Simulation summary

At the HSE06 on r2SCAN geometries level, a Ga atom (bonded to 4 O; to 5 O without the defect; 2.30 Å from the defect) at an O vacancy holding two H (charge +2; as one H on metal and a hydroxyl; the missing O was bonded to 2 Ga and 2 Zn; nearest metals Ga at 1.7 Å, Ga at 2.3 Å, Zn at 2.4 Å, Zn at 2.5 Å and Ga at 3.5 Å) in amorphous Ga-Zn-O with Ga:Zn = 2:1 (remark: such values missed their lab check; a learned potential made the glass) shows a nuclear quadrupole coupling constant C_Q of ⁷¹Ga of -15.8 MHz.

At the LAK on r2SCAN geometries level, a Ga atom (bonded to 6 O; 3.85 Å from the defect) at an O vacancy holding one H (charge -1; as H on metal; the missing O was bonded to 2 In and 1 Ga; nearest metals In at 1.6 Å, Ga at 1.8 Å, In at 2.5 Å, Ga at 3.1 Å and Ga at 3.3 Å) in amorphous In-Ga-O with In:Ga = 1:2 (remark: such values missed their lab check; a learned potential made the glass; metals trap two of the electrons, and in HSE06 such forms are almost never as stable as charge +1) shows a nuclear quadrupole coupling constant C_Q of ⁷¹Ga of 15.8 MHz.

According to HSE06 on r2SCAN geometries, a Ga atom (neighbours O at 1.82, 1.83 and 1.86 Å; H at 1.61 Å; nearest metal Ga at 3.02 Å; 1.61 Å from the defect) at an O vacancy holding one H (charge +1; as H on metal; the missing O was bonded to 1 In and 2 Ga; nearest metals Ga at 1.7 Å, In at 2.1 Å, Ga at 2.3 Å, Ga at 3.2 Å and Ga at 3.4 Å) in amorphous In-Ga oxide (In:Ga = 1:5) (remark: such values missed their lab check; a learned potential made the glass) has a nuclear quadrupole coupling constant C_Q of ⁷¹Ga of -17.8 MHz and a η$_{Q}$ of 0.77.

According to HSE06 on r2SCAN geometries, a Ga atom (bonded to 4 O; 3.62 Å from the defect) at an O vacancy holding two H (charge 0; as two H on metals; the missing O was bonded to 1 In, 1 Ga and 1 Zn; nearest metals Zn at 1.8 Å, Ga at 2.1 Å, In at 2.6 Å, Ga at 3.1 Å and Ga at 3.2 Å) in amorphous oxide with a metal composition of In:Ga:Zn = 1:2:1 (remark: such values missed their lab check; a learned potential made the glass) has a nuclear quadrupole coupling constant C_Q of ⁷¹Ga of 15.8 MHz.

According to HSE06 on r2SCAN geometries, a Ga atom (bonded to 5 O; to 4 O without the defect; 3.61 Å from the defect) at interstitial H (charge -1; as H on metal; nearest metals Ga at 1.5 Å, Ga at 1.7 Å, Ga at 2.9 Å, In at 3.0 Å and In at 3.3 Å) in amorphous In-Ga-O with In:Ga = 1:1 (remark: such values missed their lab check; a learned potential made the glass; usually not the lowest form at this charge; the sign means little, as η is near 1) has a nuclear quadrupole coupling constant C_Q of ⁷¹Ga of -14.8 MHz.

According to r2SCAN with semicore states, a Ga atom (bonded to 4 O at 1.81 to 1.87 Å) in amorphous oxide with a metal composition of In:Ga:Zn = 3:1:1 (defect-free quenched configuration #6) (remark: such values missed their lab check; a learned potential made the glass) has a nuclear quadrupole coupling constant C_Q of ⁷¹Ga of 14.1 MHz.

At the LAK on r2SCAN geometries level, a Ga atom (bonded to 4 O; 2.77 Å from the defect) at an O vacancy holding one H (charge +1; as H on metal; the missing O was bonded to 3 Ga; nearest metals Ga at 1.8 Å, Ga at 1.8 Å, Ga at 2.0 Å, Zn at 2.9 Å and Ga at 3.0 Å) in amorphous Ga-Zn oxide (Ga:Zn = 5:1) (remark: such values missed their lab check; a learned potential made the glass) shows a nuclear quadrupole coupling constant C_Q of ⁷¹Ga of -9.0 MHz.

At the LAK on r2SCAN geometries level, a Ga atom (bonded to 4 O at 1.81 to 1.88 Å) in amorphous In-Ga-Zn oxide (In:Ga:Zn = 2:1:3) (defect-free, quenched sample 4) (remark: such values missed their lab check; a learned potential made the glass) shows a nuclear quadrupole coupling constant C_Q of ⁷¹Ga of 16.8 MHz.

At the r2SCAN level, a Ga atom (with a share of the trapped electrons; neighbours O at 1.90, 1.91 and 1.94 Å; nearest metal Zn at 2.44 Å; 2.34 Å from the defect) at interstitial H (charge -1; as a hydroxyl; nearest metals Ga at 2.3 Å, Ga at 2.5 Å, Ga at 2.5 Å, Zn at 3.0 Å and Zn at 3.5 Å) in amorphous Ga-Zn oxide (Ga:Zn = 1:2) (remark: such values missed their lab check; a learned potential made the glass; metals trap two of the electrons, and in HSE06 such forms are almost never as stable as charge +1) shows a nuclear quadrupole coupling constant C_Q of ⁷¹Ga of -23.8 MHz and a η$_{Q}$ of 0.33.

At the r2SCAN level, a Ga atom (bonded to 4 O; to 5 O without the defect; 2.81 Å from the defect) at an O vacancy (charge +2; the missing O was bonded to 3 Ga; nearest metals Ga at 2.2 Å, Ga at 2.5 Å, Ga at 2.6 Å, Ga at 2.8 Å and Ga at 3.1 Å) in amorphous In-Ga-O with In:Ga = 2:1 (remark: such values missed their lab check; a learned potential made the glass; the structure isn't a minimum in HSE06) shows a nuclear quadrupole coupling constant C_Q of ⁷¹Ga of 33.5 MHz and a η$_{Q}$ of 0.83.

According to r2SCAN, a Ga atom (bonded to 4 O; 2.40 Å from the defect) at an O vacancy (charge +2; the missing O was bonded to 1 In, 2 Ga and 1 Zn; nearest metals In at 2.0 Å, Ga at 2.0 Å, Zn at 2.2 Å, Ga at 2.4 Å and Ga at 3.4 Å) in amorphous In-Ga-Zn oxide (In:Ga:Zn = 2:3:1) (remark: such values missed their lab check; a learned potential made the glass; includes a lasting rearrangement of the glass; the sign means little, as η is near 1) has a nuclear quadrupole coupling constant C_Q of ⁷¹Ga of -10.7 MHz and a η$_{Q}$ of 0.99.

According to r2SCAN, a Ga atom (bonded to 4 O; 2.69 Å from the defect) at an O vacancy holding two H (charge +2; as one H on metal and a hydroxyl; the missing O was bonded to 3 Ga and 1 Zn; nearest metals Ga at 1.8 Å, Ga at 2.0 Å, Ga at 2.4 Å, Zn at 2.7 Å and Ga at 3.5 Å) in amorphous oxide with a metal composition of In:Ga:Zn = 1:4:1 (remark: such values missed their lab check; a learned potential made the glass) has a nuclear quadrupole coupling constant C_Q of ⁷¹Ga of 9.0 MHz and a η$_{Q}$ of 0.54.

At the LAK on r2SCAN geometries level, a Ga atom (bonded to 5 O; 2.94 Å from the defect) at an O vacancy with one H 2.9 Å away (charge -1; as H on metal; the missing O was bonded to 3 Ga; the metals nearest to the vacant site are Ga at 1.3 Å, Ga at 1.6 Å, Ga at 2.6 Å, Ga at 3.5 Å and Ga at 3.5 Å) in amorphous Ga2O3 (remark: such values missed their lab check; a learned potential made the glass; metals trap two of the electrons) shows a nuclear quadrupole coupling constant C_Q of ⁷¹Ga of -12.7 MHz.

At the HSE06 on r2SCAN geometries level, a Ga atom (bonded to 4 O; 3.14 Å from the defect) at interstitial H (charge -1; as H on metal; nearest metals Zn at 1.7 Å, Zn at 1.8 Å, Ga at 3.0 Å, Ga at 3.1 Å and Ga at 3.1 Å) in amorphous Ga-Zn-O with Ga:Zn = 1:1 (remark: such values missed their lab check; a learned potential made the glass; usually not the lowest form at this charge; the sign means little, as η is near 1) shows a nuclear quadrupole coupling constant C_Q of ⁷¹Ga of -19.7 MHz.

According to LAK on r2SCAN geometries, a Ga atom (bonded to 4 O; 3.93 Å from the defect) at an O vacancy holding one H (charge +1; as H on metal; the missing O was bonded to 1 Ga and 3 Zn; nearest metals Zn at 1.6 Å, Ga at 2.3 Å, Zn at 2.5 Å, Ga at 3.0 Å and Zn at 3.2 Å) in amorphous In-Ga-Zn oxide (In:Ga:Zn = 1:3:6) (remark: such values missed their lab check; a learned potential made the glass) has a nuclear quadrupole coupling constant C_Q of ⁷¹Ga of 18.2 MHz.

According to LAK on r2SCAN geometries, a Ga atom (bonded to 5 O; 3.36 Å from the defect) at interstitial H (charge -1; as H on metal; nearest metals In at 1.8 Å, In at 1.9 Å, Ga at 2.9 Å, Ga at 3.0 Å and Ga at 3.1 Å) in amorphous oxide with a metal composition of In:Ga:Zn = 3:2:1 (remark: such values missed their lab check; a learned potential made the glass; usually not the lowest form at this charge; includes a lasting rearrangement of the glass) has a nuclear quadrupole coupling constant C_Q of ⁷¹Ga of 5.1 MHz.

At the HSE06 on r2SCAN geometries level, a Ga atom (bonded to 4 O; 3.58 Å from the defect) at an O vacancy holding one H (charge -1; as H on metal; the missing O was bonded to 4 Zn; nearest metals Zn at 1.6 Å, Zn at 1.7 Å, Zn at 1.7 Å, Zn at 2.2 Å and Zn at 3.5 Å) in amorphous Ga-Zn-O with Ga:Zn = 1:5 (remark: such values missed their lab check; a learned potential made the glass; metals trap two of the electrons, and in HSE06 such forms are almost never as stable as charge +1) shows a nuclear quadrupole coupling constant C_Q of ⁷¹Ga of 11.7 MHz.